| Crystal | Symmetry | Case | Method | Remark | Result |
|---|---|---|---|---|---|
| tetragonal NiCu<sub>4</sub>Al<sub>5</sub> | #123 | - | DFT-PBEsol | - | cell volume per atom 12.6 A^3/atom |
| rhombohedral TaRe<sub>3</sub>S<sub>4</sub>Te<sub>4</sub> | #160 | Sb atom occupying a Ta lattice site, 1/4 substitution | DFT-PBEsol | - | substitution energy E<sub>sub</sub> 2.94 eV |
| orthorhombic Cs<sub>2</sub>HfBr<sub>2</sub>Cl<sub>3</sub>I | #42 | - | DFT-r2SCAN | doubtful | CBM effective mass 1.58 m0 |
| LaAuAs | - | (11-20)-oriented film, thickness: approx. 9 Å, indexing: ordered cell, substitution: Ni for outermost Au | DFT-HSE06 | - | computed electronic band gap 0.00 eV |
| tetragonal Mg<sub>2</sub>TaPd<sub>9</sub> | #123 | In atom occupying a Mg lattice site, 1/8 substitution | r2SCAN+SOC | doubtful: it includes the strain energy of another functional's geometry | substitution energy E<sub>sub</sub> -0.16 eV |
| hexagonal Sr<sub>3</sub>MnN<sub>3</sub> | #176 | (0001) surface, 7.8-Å-thick slab | DFT-HSE06 | doubtful | EA 2.55 eV |
| orthorhombic ordered Ga<sub>0.4</sub>Al<sub>0.6</sub>N | #44 | - | PET-OMat-S (machine-learned potential) | - | Hill shear modulus 117.1 GPa; Hill Young's modulus E<sub>H</sub> 289.3 GPa; ν (Hill average) 0.236; estimated Vickers hardness (empirical correlation) 17.68 GPa; longitudinal acoustic velocity (polycrystalline average) 8.819 km s⁻¹; speed of sound (shear waves, polycrystal) 5.187 km s⁻¹ |
| orthorhombic NbMoSn<sub>2</sub>S<sub>8</sub> | #25 | - | BEEF-vdW | - | near-Fermi-level density of states (DOS, window half-width ≈ 0.4 eV) 0.487 states/eV per atom |
| orthorhombic Ag<sub>2</sub>Nb<sub>2</sub>Se<sub>5</sub>S | #38 | - | DFT-r2SCAN | - | near-Fermi-level density of states (DOS, window half-width ≈ 0.4 eV) 0.133 states/eV per atom; formation energy referenced to the Cmcm phases of AgNbSe<sub>3</sub> and AgNbS<sub>3</sub> -1.185 meV/atom |
| rhombohedral CsLuTe<sub>2</sub> | #166 | (11-20) surface, 8.8-Å-thick slab | EV93 | - | E<sub>vac</sub> − E<sub>VBM</sub> 3.88 eV |
| hexagonal Mg<sub>3</sub>NiPd<sub>2</sub>Ga<sub>3</sub> | #189 | - | DFT-r2SCAN | - | ρ<sub>calc</sub> 6.525 g/cc; average nearest-neighbor distance 2.600 Å; a-axis length 7.159 Å; Pd–neighbour distance averaged over the 11 closest atoms 2.791 Å; Ni–neighbour distance averaged over the 11 closest atoms 2.684 Å |
| chalcopyrite CuAlSe<sub>2</sub> | - | Ta atom occupying a Cu lattice site, 1/8 substitution | r2SCAN+D3(BJ) | - | net spin magnetisation per cell 3.926 Bohr magnetons; maximum local spin moment 1.778 Bohr magnetons |
| orthorhombic InAl<sub>4</sub>P<sub>2</sub>As<sub>3</sub> | #44 | (1 0 0) surface, 4.0-Å-thick slab | TASK | - | E<sub>vac</sub> − E<sub>VBM</sub> 5.43 eV |
| monoclinic In<sub>3</sub>Al<sub>4</sub>As<sub>7</sub> | #8 | - | DFT-r2SCAN | - | a-axis length 7.172 Å; b lattice parameter 4.141 Å; c lattice constant 23.84 Å |
| rhombohedral ordered Ta<sub>1.5</sub>Nb<sub>1.5</sub>Pt | #155 | - | PET-OMAD-S (machine-learned potential) | - | heat of formation -0.44 eV atom⁻¹ |
| monoclinic GeSi<sub>4</sub>C<sub>2</sub> | #8 | Sn atom occupying a Si lattice site (site 5 of 8), 1/24 substitution | AM05 | - | near-Fermi-level density of states (DOS, window half-width ≈ 0.4 eV) 0.201 states/eV per atom |